First-principles data

When As-site-doped InAs (F-43m) with 5.6×10²⁰ Se atoms per cm³ (3.12% of that sublattice) (periodic doping, neutral charge state, lattice vectors held at pristine r2SCAN+rVV10 values, SOC off) is calculated with HSE06 on r²SCAN geometries (remark: this method missed its lab check), the calculated change in Eg on adding as many electrons to the undoped host in jellium is -0.036 eV.
We ran LAK on r²SCAN geometries on the β polymorph of Ga₂O₃ (C2/m) with 6.3×10²⁰ tantalum atoms per cm³ in place of 1.67% of its gallium atoms (periodic supercell, dopant charge state q = 0, site next to 6 O, undoped r2SCAN cell parameters, SOC not included) (remark: the same calculation in HSE06 missed its lab check) and found that its calculated change in Eg on adding as many electrons to the undoped host in jellium is -0.003 eV, its shift of the absorption edge to higher energy in the dopant-free host with the same number of extra electrons in jellium is 0.826 eV, its conductivity effective mass of the undoped host with an equal electron concentration in jellium is 0.393 m_e and its unscreened plasma energy Ep of the undoped host with an equal conduction-electron density on a uniform positive background is 1.49 eV.
We ran TASK on r²SCAN geometries on InAs (F-43m) with a substitutional zinc concentration of 1.1×10²¹ cm⁻³ (6.25% of the indium sublattice) (periodic doping, neutral charge state, lattice vectors held at pristine r2SCAN+rVV10 values, SOC off) (remark: the same calculation in HSE06 missed its lab check) and found that its calculated hole-induced band gap change in the pristine host (jellium model, equal carrier density) is 0.024 eV, its optical gap widening in a charged cell of the undoped host with as many holes and a uniform negative background is 0.596 eV, its hole optical mass in the jellium-doped pure host at equal carrier density is 0.490 m_e and its unscreened plasma frequency ħω_p (undoped host, same hole density, compensating jellium) is 1.77 eV.
We ran HSE06 on r²SCAN geometries on SiGe (F-43m) with Sb on 3.7% of the Ge sites (8.7×10²⁰ cm⁻³) (ordered alloy, periodic array of neutral dopants, at the undoped r2SCAN lattice, no spin-orbit coupling) (remark: this method missed its lab check) and found that its calculated change in Eg on adding as many electrons to the undoped host in jellium is -0.036 eV, its conductivity effective mass of the undoped host with an equal electron concentration in jellium is 0.361 m_e and its unscreened plasma energy Ep of the undoped host with an equal conduction-electron density on a uniform positive background is 1.82 eV.
We ran TASK on r²SCAN geometries on As-site-doped GaAs (F-43m) with 6.9×10²⁰ S atoms per cm³ (3.12% of that sublattice) (periodic neutral impurities, r2SCAN lattice of the undoped host, spin-orbit coupling neglected) (remark: the same calculation in HSE06 missed its lab check) and found that its calculated change in Eg on adding as many electrons to the undoped host in jellium is -0.015 eV.
When the P-4m2 phase of Si₃Ge in which antimony substitutes for 4.17% of the silicon atoms (1.5×10²¹ dopants per cm³) (ordered alloy, periodic array of neutral dopants, site beside 2 Si and 2 Ge, at the undoped r2SCAN lattice, site symmetry mm2, no spin-orbit coupling) is calculated with r2SCAN (remark: the same calculation in HSE06 missed its lab check; another form is close in energy, and other methods may prefer it), the calculated change in Eg on adding as many electrons to the undoped host in jellium is -0.006 eV.
We ran r2SCAN on P63mc ZnO containing 1.2×10²¹ cm⁻³ of I_O substitutional defects (2.78% of O sites) (periodic neutral impurities, r2SCAN lattice of the undoped host, spin-orbit coupling neglected) (remark: the same calculation in HSE06 missed its lab check) and found that its calculated change in Eg on adding as many electrons to the undoped host in jellium is -0.025 eV, its shift of the absorption edge to higher energy in the dopant-free host with the same number of extra electrons in jellium is 1.335 eV, its conductivity effective mass of the undoped host with an equal electron concentration in jellium is 0.469 m_e and its unscreened plasma energy Ep of the undoped host with an equal conduction-electron density on a uniform positive background is 1.86 eV.
When the β polymorph of Ga₂O₃ (C2/m) with 9.5×10²⁰ fluorine atoms per cm³ in place of 1.67% of its oxygen atoms (neutral dopants periodically arranged on Cs sites adjoining 3 Ga (including 1 tetrahedral), undoped lattice constants from r2SCAN, SOC omitted) is calculated with TASK on r²SCAN geometries (remark: the same calculation in HSE06 missed its lab check; another form is close in energy, and other methods may prefer it), the calculated change in Eg on adding as many electrons to the undoped host in jellium is -0.034 eV, the shift of the absorption edge to higher energy in the dopant-free host with the same number of extra electrons in jellium is 0.953 eV, the conductivity effective mass of the undoped host with an equal electron concentration in jellium is 0.437 m_e and the unscreened plasma energy Ep of the undoped host with an equal conduction-electron density on a uniform positive background is 1.73 eV.
When As-site-doped GaAs (F-43m) with 6.9×10²⁰ Se atoms per cm³ (3.12% of that sublattice) (periodic neutral impurities, r2SCAN lattice of the undoped host, spin-orbit coupling neglected) is calculated with HSE06 on r²SCAN geometries (remark: this method missed its lab check), the calculated change in Eg on adding as many electrons to the undoped host in jellium is -0.016 eV.
We ran TASK on r²SCAN geometries on SiGe (F-43m) with Ga on 3.12% of the Si sites (7.3×10²⁰ cm⁻³) (ordered alloy, periodic array of neutral dopants, at the undoped r2SCAN lattice, no spin-orbit coupling) (remark: the same calculation in HSE06 missed its lab check) and found that its calculated hole-induced band gap change in the pristine host (jellium model, equal carrier density) is 0.018 eV, its hole optical mass in the jellium-doped pure host at equal carrier density is 0.294 m_e and its unscreened plasma frequency ħω_p (undoped host, same hole density, compensating jellium) is 1.85 eV.
When InGaZnO4 (R3m) with Sb on 11.1% of the Zn sites (1.4×10²¹ cm⁻³) (crystal with Ga and Zn in separate layers, periodic array of neutral dopants, at the undoped r2SCAN lattice, no spin-orbit coupling) is calculated with LAK on r²SCAN geometries (remark: the same calculation in HSE06 missed its lab check), the calculated change in Eg on adding as many electrons to the undoped host in jellium is 0.017 eV, the shift of the absorption edge to higher energy in the dopant-free host with the same number of extra electrons in jellium is 1.343 eV, the conductivity effective mass of the undoped host with an equal electron concentration in jellium is 0.465 m_e and the unscreened plasma energy Ep of the undoped host with an equal conduction-electron density on a uniform positive background is 2.01 eV.
We ran TASK on r²SCAN geometries on As-site-doped InAs (F-43m) with 5.6×10²⁰ Ge atoms per cm³ (3.12% of that sublattice) (periodic doping, neutral charge state, lattice vectors held at pristine r2SCAN+rVV10 values, SOC off) (remark: the same calculation in HSE06 missed its lab check) and found that its calculated hole-induced band gap change in the pristine host (jellium model, equal carrier density) is 0.012 eV, its optical gap widening in a charged cell of the undoped host with as many holes and a uniform negative background is 0.376 eV, its hole optical mass in the jellium-doped pure host at equal carrier density is 0.462 m_e and its unscreened plasma frequency ħω_p (undoped host, same hole density, compensating jellium) is 1.29 eV.
When Nb-doped 2H-MoSe₂ (P63/mmc) with 4.17% of Mo sites substituted (6.7×10²⁰ cm⁻³) (bulk layered structure, periodically repeated neutral impurities, r2SCAN+rVV10 lattice of the pure host, spin-orbit coupling not included) is calculated with LAK on r²SCAN+rVV10 geometries (remark: the same calculation in HSE06 missed its lab check), the calculated hole-induced band gap change in the pristine host (jellium model, equal carrier density) is 0.002 eV.
We ran r²SCAN on r²SCAN+rVV10 geometries on Br-doped 2H-WS₂ (P63/mmc, 6.25% of S sites substituted, 2.3×10²¹ cm⁻³) (bulk layered structure, periodically repeated neutral impurities, r2SCAN+rVV10 lattice of the pure host, spin-orbit coupling not included) (remark: the same calculation in HSE06 missed its lab check) and found that its calculated change in Eg on adding as many electrons to the undoped host in jellium is -0.011 eV.
When the 3C polytype of SiC (F-43m) with tellurium substituting for 3.12% of the carbon at a dopant density of 1.5×10²¹ cm⁻³ (periodic neutral impurities, r2SCAN lattice of the undoped host, spin-orbit coupling neglected) is calculated with r2SCAN (remark: the same calculation in HSE06 missed its lab check), the calculated change in Eg on adding as many electrons to the undoped host in jellium is -0.027 eV, the conductivity effective mass of the undoped host with an equal electron concentration in jellium is 0.411 m_e and the unscreened plasma energy Ep of the undoped host with an equal conduction-electron density on a uniform positive background is 3.18 eV.
When SiGe (F-43m) with a substitutional aluminum concentration of 1.5×10²¹ cm⁻³ (6.25% of the germanium sublattice) (periodically doped ordered alloy, neutral impurities, r2SCAN cell parameters from before doping, excluding SOC) is calculated with TASK on r²SCAN geometries (remark: the same calculation in HSE06 missed its lab check), the calculated hole-induced band gap change in the pristine host (jellium model, equal carrier density) is 0.035 eV, the hole optical mass in the jellium-doped pure host at equal carrier density is 0.322 m_e and the unscreened plasma frequency ħω_p (undoped host, same hole density, compensating jellium) is 2.50 eV.
We ran LAK on r²SCAN geometries on GaN (P63mc) with Ge on 1.39% of the Ga sites (6.1×10²⁰ cm⁻³) (periodic array of neutral dopants, at the undoped r2SCAN lattice, no spin-orbit coupling) (remark: the same calculation in HSE06 missed its lab check) and found that its calculated change in Eg on adding as many electrons to the undoped host in jellium is -0.010 eV, its shift of the absorption edge to higher energy in the dopant-free host with the same number of extra electrons in jellium is 1.041 eV, its conductivity effective mass of the undoped host with an equal electron concentration in jellium is 0.373 m_e and its unscreened plasma energy Ep of the undoped host with an equal conduction-electron density on a uniform positive background is 1.50 eV.
We ran r2SCAN on Si (Fd-3m) with Te on 0.781% of the Si sites (3.9×10²⁰ cm⁻³) (periodic array of neutral dopants, at the undoped r2SCAN lattice, no spin-orbit coupling) (remark: the same calculation in HSE06 missed its lab check) and found that its calculated change in Eg on adding as many electrons to the undoped host in jellium is -0.008 eV, its conductivity effective mass of the undoped host with an equal electron concentration in jellium is 0.361 m_e and its unscreened plasma energy Ep of the undoped host with an equal conduction-electron density on a uniform positive background is 1.72 eV.
We ran HSE06 on r²SCAN geometries on Ge (Fd-3m) with In on 1.56% of the Ge sites (6.8×10²⁰ cm⁻³) (periodic array of neutral dopants, at the undoped r2SCAN lattice, no spin-orbit coupling, conduction band edge taken at L) (remark: this method missed its lab check; the band edge that is followed isn't the host's outermost in this method) and found that its calculated hole-induced band gap change in the pristine host (jellium model, equal carrier density) is -0.015 eV.
We ran r2SCAN on Si₃Ge (space group P-4m2) in which Al replaces 2.08% of the Ge atoms (2.5×10²⁰ cm⁻³) (periodically doped ordered alloy, neutral impurities, r2SCAN cell parameters from before doping, excluding SOC) (remark: the same calculation in HSE06 missed its lab check) and found that its calculated hole-induced band gap change in the pristine host (jellium model, equal carrier density) is 0.005 eV, its hole optical mass in the jellium-doped pure host at equal carrier density is 0.317 m_e and its unscreened plasma frequency ħω_p (undoped host, same hole density, compensating jellium) is 1.04 eV.
We ran HSE06 on r²SCAN geometries on 3C-SiC:N (F-43m, 1.56% of C sites, [N] = 7.6×10²⁰ cm⁻³) (periodic neutral impurities, r2SCAN lattice of the undoped host, spin-orbit coupling neglected) (remark: this method missed its lab check) and found that its calculated change in Eg on adding as many electrons to the undoped host in jellium is -0.034 eV, its conductivity effective mass of the undoped host with an equal electron concentration in jellium is 0.332 m_e and its unscreened plasma energy Ep of the undoped host with an equal conduction-electron density on a uniform positive background is 1.77 eV.
When InP (F-43m) with Si on 3.12% of the P sites (6.1×10²⁰ cm⁻³) (periodic array of neutral dopants, at the undoped r2SCAN+rVV10 lattice, no spin-orbit coupling) is calculated with HSE06 on r²SCAN geometries (remark: this method missed its lab check), the calculated hole-induced band gap change in the pristine host (jellium model, equal carrier density) is -0.007 eV, the optical gap widening in a charged cell of the undoped host with as many holes and a uniform negative background is 0.332 eV, the hole optical mass in the jellium-doped pure host at equal carrier density is 0.495 m_e and the unscreened plasma frequency ħω_p (undoped host, same hole density, compensating jellium) is 1.31 eV.
We ran TASK on r²SCAN geometries on Fd-3m Ge with [B_Ge] = 1.4×10²¹ cm⁻³ (3.12% of lattice sites) (periodic neutral impurities, r2SCAN lattice of the undoped host, spin-orbit coupling neglected, conduction band minimum taken at the L point) (remark: the same calculation in HSE06 missed its lab check; the band edge that is followed isn't the host's outermost in this method) and found that its calculated hole-induced band gap change in the pristine host (jellium model, equal carrier density) is 0.017 eV.
When Cl-doped SnO₂ (P42/mnm, 2.08% of O sites substituted, 1.1×10²¹ cm⁻³) (neutral dopants in a periodic supercell, undoped r2SCAN lattice parameters, C2v site symmetry, without SOC) is calculated with HSE06 on r²SCAN geometries (remark: this method missed its lab check; another form is close in energy, and other methods may prefer it), the calculated change in Eg on adding as many electrons to the undoped host in jellium is -0.113 eV, the shift of the absorption edge to higher energy in the dopant-free host with the same number of extra electrons in jellium is 1.437 eV, the conductivity effective mass of the undoped host with an equal electron concentration in jellium is 0.377 m_e and the unscreened plasma energy Ep of the undoped host with an equal conduction-electron density on a uniform positive background is 2.05 eV.